DFT results

Q: What does PET-OMat-S (machine-learned potential) give for rhombohedral Mo6V (space group R-3m)?
A: The bulk modulus B_0 is 242 GPa.